When HfO₂:Gd (6.25 cat%) in the monoclinic P21/c phase with compensating V_O on 1.56% of sites (clamped to the polar phase's (001) plane at +2% biaxial strain, in its own lowest orientation, one quasi-random Hf30Gd2O63 cell) is calculated with LDA (remark: not checked against measurements), the average low-frequency dielectric constant at constant strain is 17.2, the static relative permittivity perpendicular to the film, strain fixed, long and twofold axes in-plane is 19.5, the ε∞ (mean) is 4.89, the lowest principal low-frequency permittivity at constant strain, electronic plus ionic is 14.7, the intermediate principal static dielectric constant at constant strain is 17.3 and the highest principal component of the static clamped-strain permittivity is 19.5.
When rutile-structured TiO₂ with 1 lanthanum substituted for titanium and 1 interstitially incorporated hydrogen per 16 formula units (lowest arrangement found, stress-free, space group P1, the ideal rutile cell's axes a ≤ b, single domain at 0 K and fixed strain) is calculated with LDA (remark: the same calculation in r2SCAN+rVV10 missed its lab check; the rutile cell is partly reconstructed; the rutile cell can't hold a distortion that may lower it; the cell is polar, so this may be a frozen ferroelectric's response; undoped rutile TiO2 comes out much too soft), the average static dielectric constant is 161, the static dielectric constant ε0 in the a direction is 124, the static relative permittivity along the b axis is 154 and the static relative permittivity along the c axis is 206.
When (Y, Ta) co-doped monoclinic ZrO₂ (P21/c) with 6.25% Y and 6.25% Ta on the cation sites (clamped to the polar phase's (001) plane at 0% biaxial strain, in its own lowest orientation, one quasi-random Zr28Y2Ta2O64 cell) is calculated with r²SCAN+rVV10 (remark: not checked against measurements), the average low-frequency dielectric constant at constant strain is 20.2, the strain-clamped static relative permittivity normal to the film, longest cell axis out of plane and unique twofold axis in plane is 16.6, the ε∞ (mean) is 4.91, the lowest principal low-frequency permittivity at constant strain, electronic plus ionic is 16.3, the intermediate principal static dielectric constant at constant strain is 21.7 and the highest principal component of the static clamped-strain permittivity is 22.5.
When polar orthorhombic (Pca21) ZrO₂ with Al on 6.25% of the cation sites and W on 3.12% of the cation sites (stress-free, one quasi-random Zr29Al2WO64 cell) is calculated with r²SCAN+rVV10, the average low-frequency dielectric constant at constant strain is 28.2, the static relative permittivity εr along the long axis a at constant strain is 20.5, the low-frequency dielectric constant along [010], clamped cell is 29.7 and the ε33^S (static, polar axis c) is 34.5.